Computed values

HfZrS2TeSe, sheet
functional: PBE
energy of mixing from HfZrS2Se2 and HfZrS2Te2 as such sheets: 3.082 meV/atom